DFT results

With r²SCAN, we obtain for Mg₄SeTe₃ (space group R3m) (-2.4% (0001) biaxial strain, out-of-plane dimension fixed) (remark: without LO-TO splitting) a highest Γ-point phonon frequency of 325 cm⁻¹.